Computed values

hybrid DFT (HSE06) gives ZnSnBi2 (I-42d) a calculated E_gap of 0.00 eV.

hybrid DFT (HSE06) gives FeCo4Pd3Pt3Cu (Pm) (remark: doubtful: the cell isn't fully relaxed) a calculated E_gap of 0.00 eV.